Task: estimate the DFT (PBEsol) result for the (10-10) face of intermetallic ZrRu2 in P63/mmc, hexagonal (4.4 Å film).
Answer: surface energy per unit area 2.68 J m-2

Task: estimate the DFT (LDA) result for the (001) face of B31 manganese phosphide (8.8 Å film) (remark: doubtful: it includes the strain energy of another functional's geometry).
Answer: surface energy per unit area 2.74 J m-2